Within DFT (PBEsol), tetragonal O₃PbTi is found to have a net magnetic moment of 0.00 μB/atom. S₄SiZr [C2/m, No. 12] was studied in vdW-DF-cx, where its theoretical band gap equals 1.04 eV. CsH₃O₆P₂ [P-1, No. 2] was studied in at 0 K, the Pockels tensor, where its largest clamped Pockels coefficient r equals 0.00 pm/V, its largest clamped n³r over the permittivity along the field equals 0.00 pm/V and its clamped n³r in the best direction equals 0.0 pm/V. MgGa2Ge2O8 [Cmce] was studied in DFT (r2SCAN), where its density equals 5.36 g/cm³, its energy above competing phases equals 36 meV/atom and its cohesive energy equals 5.00 eV/atom. Ba₃S₄Sn [R3m, No. 160] was studied in DFT (r2SCAN), where its static dielectric constant equals 13.0. Within DFT (r2SCAN), GaLu₃O₆ [R-3, No. 148] is found to have a mean electron effective mass of 0.42 m_e. Within r²SCAN+D4, BiLiTe₂ [Pmn2₁, No. 31] is found to have a net magnetic moment of 0.00 μB/atom. Within DFT (r2SCAN), xenotime ErO₄P is found to have a static dielectric constant of 8.4. Bi2MgTe3I2 [P-3m1] was studied in r²SCAN+rVV10, where its net magnetic moment equals 0.00 μB/atom. Within hybrid DFT (HSE06), Hg₂O₇W₂ [P-1, No. 2] is found to have a theoretical band gap of 3.58 eV. Within phonons alone in r²SCAN, at 300 K, LaIrAs [I41md] is found to have a mean free path of electrons at 300 K in r2SCAN of 2.1 nm. Within DFT (r2SCAN), B₂MoNi (210) [Pnma, No. 62] (spin polarization neglected) is found to have a work function of 4.85 eV. H₆K₂Pt [Fm-3m, No. 225] was studied in vdW-DF3-opt2, where its formation energy equals -0.42 eV/atom. Within r²SCAN+rVV10, CuGaK₂P₂ [Pmma, No. 51] is found to have a volume of 23.2 Å³/atom. BeF₈Na₁₂Te₃ [I-43m, No. 217] was studied in DFT (r2SCAN), where its density equals 3.27 g/cm³, its energy above competing phases equals 4 meV/atom and its cohesive energy equals 3.62 eV/atom. Within DFT (r2SCAN), AlIrS [P213] is found to have a volume of 16.8 Å³/atom. NaNbO₃ [R3c, No. 161] was studied in at 0 K, r²SCAN+rVV10, where its largest clamped Pockels coefficient r equals 42.06 pm/V, its largest clamped n³r equals 438.4 pm/V and its clamped n³r over the permittivity along the field in the best direction equals 11.75 pm/V. CsF₃Tl [R-3, No. 148] was studied in DFT (r2SCAN), where its volume equals 21.8 Å³/atom. Within DD-r²SCANH with spin-orbit coupling, Ag₂Br₆Zr [R-3, No. 148] is found to have a theoretical band gap of 3.72 eV. Cl₄Cs₂SZr [P4mm, No. 99] was studied in DFT (r2SCAN), where its volume equals 35.2 Å³/atom. Within r²SCAN+rVV10, Ta2SiCS4 [P-3m1] is found to have a volume of 16.6 Å³/atom. Within DFT (r2SCAN), BeCN₂ [Pc, No. 7] is found to have an electron mass in the lightest direction of 0.30 mₑ, an electron mass in the heaviest direction of 18.93 mₑ, a density-of-states mass of the electrons of 1.63 mₑ, an electrons' distance to the next band at their edge of 4.88 eV, an electrons' least distance to the next band, among the states near their edge of 4.16 eV and a hole mass in the lightest direction of 0.43 mₑ. In the lab, CaO4S (CaO4S II (anhydrite), Cmcm) shows a density of 2.96 g/cm³. In the lab, CaO4S (Cmcm) shows a cohesive energy of 2887.8 kJ/mol (298 K, standard enthalpy of atomisation). CaO₄S [Ama2, No. 40] (spin polarization neglected) was studied in DFT (r2SCAN), where its density equals 2.98 g/cm³ and its cohesive energy equals 5.10 eV/atom. LaNiSb [P6₃/mmc, No. 194] was studied in DFT (r2SCAN), where its density equals 7.42 g/cm³, its energy above competing phases equals 55 meV/atom, its cohesive energy equals 4.68 eV/atom and its states at Fermi level equals 0.34 per eV per atom.